1. ordered Ti4Sn0.5Ge0.5N2O [Imm2]: MACE-MPA-0 (machine-learned potential) volume 11.5 Å³/atom
2. TiW7 [Im-3m], neutral W vacancy (next to 8 W), 32-atom cell: r2SCAN meta-GGA density of states within about 0.4 eV of the Fermi level 0.562 states/eV per atom
3. (10-10) CaCsI3 surface [R-3c], 5.0-Å-thick slab: r2SCAN meta-GGA electron affinity 1.97 eV
4. LiO2Cl [P4_2/ncm], free-standing 2D crystal, 3 monolayers: rev-vdW-DF2 electron affinity 2.54 eV